With HISS, we obtain for an O vacancy with added 2 H near the interface of SiO2 on Si0.5Ge0.5(001) strained to Si (at a depth of 0.3 Å in the Si0.5Ge0.5 from interface 1) (remark: one site in one model; shallow levels aren't counted) a lowest-energy charge state over the entire Si0.5Ge0.5 bandgap of 0.00 e.